Simulation summary

LAK on r2SCAN geometries gives a Ga atom (bonded to 4 O; 2.39 Å from the defect) at interstitial H (charge +1; as a hydroxyl; nearest metals Ga at 2.4 Å, Ga at 2.6 Å, Ga at 2.9 Å, Ga at 2.9 Å and In at 3.1 Å) in amorphous In-Ga-O with In:Ga = 1:5 (remark: such values missed their lab check; a learned potential made the glass; includes a lasting rearrangement of the glass) a ⁷¹Ga quadrupolar coupling constant C_Q of -15.9 MHz.